crystal & symmetry & functional & mean distance between the niobium site and the 14 closest atoms [angstrom] \\
\hline
Ge$_{2}$NbNiSi$_{2}$ & C2 & DFT (PBEsol) & 2.849 \\